PBEsol run on monoclinic Ga₄InLi₂ in C2/m finished: average of the 10 shortest interatomic distances from the Li site = 2.826 Å